{"formula": "a free-standing (011) film of 12 cation layers cut from polar orthorhombic (Pca21) HfO2", "case": "polar axis c, 1×2 cell, with 1 × (O²⁻ added on the positive face and O²⁻ taken off on the negative face) per 74 Å² cell", "xc": "r²SCAN+rVV10", "remark": "not checked against measurements", "cation layer 7 effective coordination number (layers numbered from the +P face)": 6.8, "cation layer 8 effective coordination number (layers numbered from the +P face)": 6.8, "cation layer 9 effective coordination number (layers numbered from the +P face)": 6.8, "cation layer 10 effective coordination number (layers numbered from the +P face)": 6.6, "cation layer 11 effective coordination number (layers numbered from the +P face)": 6.4, "cation layer 12 effective coordination number (layers numbered from the +P face)": 5.0}
{"formula": "polar o-phase (Pca21) Hf0.5Zr0.5O2 (100) film with 12 layers of metal ions and vacuum on both sides", "case": "spontaneous polarization along c, Hf/Zr/Hf/Zr plane sequence, bare slab", "xc": "r²SCAN+rVV10", "remark": "not checked against measurements", "cation layer 7 effective coordination number (layers numbered from the +P face)": 6.8, "cation layer 8 effective coordination number (layers numbered from the +P face)": 6.8, "cation layer 9 effective coordination number (layers numbered from the +P face)": 6.7, "cation layer 10 effective coordination number (layers numbered from the +P face)": 6.6, "cation layer 11 effective coordination number (layers numbered from the +P face)": 6.2, "cation layer 12 effective coordination number (layers numbered from the +P face)": 4.8}
{"formula": "polar o-phase (Pca21) ZrO2 (101) film with 8 layers of metal ions and vacuum on both sides", "case": "polarized along c, with F⁻ adsorbates on the positive surface and fluorine substituted for oxygen on the negative, each at a coverage of 2 per 37 Å²", "xc": "r²SCAN+rVV10", "remark": "not checked against measurements", "cation layer 7 effective coordination number (layers numbered from the +P face)": 6.4, "cation layer 8 effective coordination number (layers numbered from the +P face)": 5.1}